Lu3LaO4Cl4 (space group No. 107) / GGA-PBE / formation energy -3.00 eV/atom
Zn2SSe (space group P3m1) / GGA-PBE / lattice constant a 3.948 Å / lattice constant c 6.484 Å / density 4.587 g/cm³ / mean distance to the nearest neighbour 2.391 Å / shortest distance between two atoms 2.360 Å
IrPt (space group Pmmn), (010) surface, 7.7 Å film / GGA-PBEsol / calculated band gap 0.00 eV
In3P2As (space group P-3m1) / GGA-PBEsol / bulk modulus 81 GPa